When the zirconium platinum sulfide ZrPtS₄ (C2/m) ((100) biaxial strain, ε = +1.5%) is calculated with HSE06@PBE, the theoretical direct gap Eg,dir is 1.563 eV.
We ran DFT-PBEsol on a nanosheet of NbWS₂Se₂ (uniaxial Δa/a0 = +1% at fixed transverse dimensions, with a the shortest lattice vector) (remark: doubtful) and found that its work function φ is 5.5 eV.
We ran WC on Sn₂SSe (P4/mmm) (+1.6% strain along the [100] axis, no transverse cell relaxation) and found that its min. optical phonon freq. at Γ (imag. as negative) is -66.50 1/cm.
When the indium gallium nitride InGa₂N₃ (P3m1) (+1.2% strain applied along the [11̄00] axis) is calculated with MACE-MPA-0 (machine-learned potential), the volume is 13 Å³/atom.
When LiCo₆Ge₃Si₃ (P6̄m2) (at 3 gigapascals) is calculated with DFT-PBE, the theoretical electronic band gap is 0.0 eV.
When the copper indium aluminum oxide Cu₂InAlO₄ (P2/m) (+0.75% strain applied along the [010] axis) is calculated with DFT-PBEsol, the unit-cell edge length a is 5.398 Å, the b lattice parameter is 3.083 Å, the length of lattice vector c is 5.964 Å, the density is 5.856 g/cc, the mean nearest-neighbour distance is 1.883 Å and the shortest center-to-vertex distance in the Al coordination polyhedron is 1.897 Å.
When MgTiInC (P-6m2) is calculated with DFT-PBEsol, the E_f is -0.3 eV/atom.
We ran PET-OMAD-S (machine-learned potential) on the yttrium indium aluminum nitride YInAlN₃ (Imm2) and found that its E_f is -0.9 eV/atom.
We ran GFN1-xTB (tight binding) on the indium nitride InN (F4̄3m) (+2% strain applied along the [111] axis) and found that its min. optical phonon freq. at Γ (imag. as negative) is 418.2 1/cm.
We ran DFT-PBEsol on the bismuth indium oxide BiIn₃O₆ (R3) (ε_biax = +2% in the (0001) plane, all other strains zero) and found that its electron band mass is 0.86 m_0.
We ran TPSS on Cs₂ZrBr₃I₃ (R3m) and found that its E_f is -1.6 eV/atom.
When Ge₅Si₇ (Cm) is calculated with DFT-r2SCAN, the theoretical electronic band gap is 0.6 eV.